How well do first-principles methods describe KYMo2O8 (Pbcn)?

Density: calculated: r2SCAN meta-GGA 4 g/cm³; r²SCAN+rVV10 4.13 g/cm³ | lab: 4.1 g/cm³ (orthorhombic, directly measured)